DFT results

Crystal & Case & Theory & Remark & Initial-state O 1s binding-energy shift (relative to its element's mean in the defect-free film) [eV] & Initial-state O 1s binding-energy shift (relative to the same atom without the defect) [eV] \\
\hline
amorphous InGaZnO4 cooled from the melt at 3 K/ps & O atom (bonded to 1 In, 1 Ga and 2 Zn; 3.78 Å from the defect) at interstitial H (charge +1; as a hydroxyl; nearest metals Zn at 2.3 Å, Ga at 2.4 Å, In at 2.5 Å, In at 2.8 Å and Zn at 3.0 Å) & r²SCAN & not checked against measurements; a learned potential made the glass; includes a lasting rearrangement of the glass; without the cell's charged background, about 0.2 eV higher per unit of positive charge; with the core hole its sign may differ & 0.07 & 0.04 \\